We ran hybrid DFT (HSE06) on a P-for-Se substitution in HgCd2S2Se (Imm2) (1 in 5) and found that its calculated largest energy gap near the Fermi level is 0.721 eV, its calculated E_LUMO − E_HOMO is 0.285 eV, its total spin magnetic moment of the cell is 0.999 μ_B and its max. atomic spin moment ms is 0.187 μ_B.
We ran DFT (PBEsol) on the (001) surface of MoCoGe (Pnma) (10.4 Å film) and found that its surface energy is 2.63 J/m².
When Al3CoRu2(101) surface (P4/mmm) (8.4 Å film) is calculated with mTASK (remark: doubtful: the cells may be in different spin or electronic states, so their differences needn't come from the stated change), the density of states within about 0.2 eV of the Fermi energy is 0.499 states/eV per atom.
When Re substituting for In (site 1 of 2) in epsilon-InSe (P-6m2) (6.25% Re) is calculated with r²SCAN+D3(BJ), the lattice parameter along the a axis is 4.010 angstrom, the c is 16.76 angstrom, the doped-site bond distance d_avg, averaged over the 4 nearest neighbours is 2.459 angstrom and the lattice volume change on a per-atom basis is -1.323 %.
When Sn2Au3Mg8(010) surface (Cmmm) (13.7 Å film) is calculated with MACE-MPA-0 (machine-learned potential), the surface energy is 0.61 J/m².
When WC-type HfS(11-20) surface (11.7 Å film) is calculated with r²SCAN+SOC, the workfunction is 3.59 eV.
When a neutral native As interstitial in CuPtSrAs2 (P4/nmm) (30-atom cell, from the pure elements) is calculated with DFT (LDA) (remark: doubtful: it includes the strain energy of another functional's geometry), the formation enthalpy is 1.37 eV.
We ran MACE-MPA-0 (machine-learned potential) on a neutral O interstitial defect in KCsS (P4/nmm) (24-atom cell, from the pure elements) and found that its formation enthalpy is -1.58 eV.